{"formula": "K4LiNb5O15", "sg": "Pm", "case": "(10-5) face", "xc": "r²SCAN", "surface energy [J m-2]": 0.64}
{"formula": "AgCdInS3", "sg": "Cm", "case": "(001) face", "xc": "r²SCAN+rVV10", "surface energy [J m-2]": 0.58}
{"formula": "Ag2HgSiSeS3", "sg": "Cm", "case": "(010) face", "xc": "r²SCAN", "surface energy [J m-2]": 0.34}
{"formula": "Rb4PaO5", "sg": "I4", "case": "(110) face", "xc": "r²SCAN", "surface energy [J m-2]": 0.25}